Q: What does r2SCAN+rVV10 give for Cs2NiTe2 (100) (space group Pnnm, No. 58) (non-spin-polarized)?
A: The E_surf is 0.22 J/m^2.

Q: What does strained cells' levels (r2SCAN, without spin-orbit coupling) give for Pb7Bi4Te13 (space group P-1, No. 2) (temperature: 600, bands: hse06, carriers: electrons, doping: 19)?
A: The electron deformation potential is 1.7 eV.

Q: What does r2SCAN+rVV10 give for ErCl3 (erbium chloride) (space group C2/m, No. 12)?
A: The average volume per atom is 29.0 Å^3/atom.

Q: What does Boltzmann equation in PET-MAD, on a structure that the potential relaxed and DFT didn't give for PtHfO4 (space group Cmmm) (temperature: 300)?
A: The MLIP-BTE ⟨κ_lat⟩ at 300 K is 40.66 W/(m·K), the κph at 300 K along the most thermally conductive direction, from the BTE using a machine learning potential (MLP) is 62.10 W/(m·K), the Boltzmann-transport lattice thermal conductivity κl along the poorest-conducting direction at 300 K from a machine-learned force field is 25.68 W/(m·K), the lattice thermal conductivity anisotropy ratio κ_max/κ_min at 300 K (BTE, machine-learned potential) is 2.42, the average isotopically pure lattice thermal conductivity at 300 K (BTE, machine-learning potential) is 41.03 W/(m·K) and the average fractional linewidth Γ/ω at T = 300 K from the phonon BTE with an ML potential is 0.80 %.